At the rev-vdW-DF2 level, the rhombohedral AuInSeTe (112̄0) surface [R3m] (slab thickness = 6.8 Å) shows a theoretical minimum direct energy gap of 0.235 eV.